We ran HSE06+D3 on (NO$_{2}$)$_{8}$Ag(PF$_{6}$)$_{7}$F$_{6}$ [Cmmm, orthorhombic] and found that its net moment is 0.0 μB/atom.
We ran r2SCAN+rVV10 on cesium tin selenide (Cs$_{4}$SnSe$_{4}$) [P$\bar{4}$3n, cubic] and found that its net moment is 0.0 μB/atom.
We ran DFT (r2SCAN) on MnRhPdGa [P21/m] and found that its net moment is 0.0 μB/atom.
We ran DFT (r2SCAN) on scandium hafnium nitride (Sc$_{3}$HfN) [P6$_{3}$/mmc, hexagonal] and found that its net moment is 0.0 μB/atom.
When scandium niobium carbide (Sc$_{4}$Nb$_{2}$C$_{5}$) [P$\bar{3}$m1, trigonal] is calculated with DFT (r2SCAN) (remark: the magnetic order is undecided), the net moment is 0.0 μB/atom.
We ran r2SCAN+rVV10 on VIO$_{5}$ [P2$_{1}$, monoclinic] and found that its net moment is 0.0 μB/atom.
We ran DFT (r2SCAN) on CuInSeS [I2$_{1}$2$_{1}$2$_{1}$, orthorhombic] and found that its net moment is 0.0 μB/atom.
When Ca$_{15}$Ge$_{8}$SiO$_{32}$ [P1, triclinic] is calculated with DFT (r2SCAN), the net moment is 0.0 μB/atom.
We ran DFT (r2SCAN) on CaCeSc$_{4}$Nb$_{6}$O$_{24}$ [P$\bar{1}$, triclinic] and found that its net moment is 0.0 μB/atom.
We ran r2SCAN+U on NaCa$_{7}$Ni$_{15}$O$_{20}$(PO$_{6}$)(O$_{2}$)$_{7}$ [Pm, monoclinic] (remark: the magnetic order is undecided) and found that its net moment is 0.3 μB/atom.
When Ti$_{8}$C$_{2}$N$_{5}$ [Immm, orthorhombic] is calculated with DFT (PBEsol), the net moment is 0.0 μB/atom.
When intermetallic Zr$_{12}$ZnAl$_{3}$ [Im$\bar{3}$m, cubic] is calculated with DFT (r2SCAN), the net moment is 0.0 μB/atom.
When manganese iron oxide (Mn$_{2}$FeO$_{5}$) [Cmcm, orthorhombic] is calculated with DFT (r2SCAN), the net moment is 0.2 μB/atom.
When mercury hafnium nitride (Hg$_{4}$Hf$_{5}$N$_{4}$) [P$\bar{6}$m2, hexagonal] is calculated with DFT (r2SCAN), the net moment is 0.0 μB/atom.
We ran DFT (r2SCAN) on TaS2Cl2 [Fddd] and found that its net moment is 0.0 μB/atom.
We ran DFT (r2SCAN) on calcium lutetium germanide (Ca$_{5}$Lu$_{4}$Ge$_{10}$) [Cmmm, orthorhombic] and found that its net moment is 0.0 μB/atom.
We ran DFT (r2SCAN) on K2Cr2AsS3 [R-3m] and found that its net moment is 0.6 μB/atom.
We ran DFT (r2SCAN) on Rh3Al [I4/mmm] and found that its net moment is 0.0 μB/atom.
We ran DFT (r2SCAN) on Ag2ZrO4 [I41/a] and found that its net moment is 0.0 μB/atom.
We ran r2SCAN+rVV10 on yttrium cadmium selenide (Y$_{2}$CdSe$_{4}$) [Cmc2$_{1}$, orthorhombic] and found that its net moment is 0.0 μB/atom.
We ran DFT (r2SCAN) on intermetallic TmMgAu$_{2}$ [Fm$\bar{3}$m, cubic] (remark: 4f moments left out) and found that its net moment is 0.0 μB/atom.
We ran DFT (r2SCAN) on Li31MnO8Cl16 [P4mm] and found that its net moment is 0.1 μB/atom.
When Cu3Au-type LiAu$_{3}$ is calculated with DFT (r2SCAN), the net moment is 0.0 μB/atom.
When intermetallic Au$_{2}$Sn$_{3}$ [P6$_{3}$/mmc, hexagonal] is calculated with DFT (r2SCAN), the net moment is 0.0 μB/atom.